First-principles data

## tetragonal YOCl (P4/nmm), at 600 K
r²SCAN results
frequency at which the normalised accumulated lattice thermal conductivity for 100 nm crystallites reaches 50%: 123 cm^-1
frequency at which the normalised accumulated lattice thermal conductivity for 100 nm crystallites reaches 90%: 454 cm^-1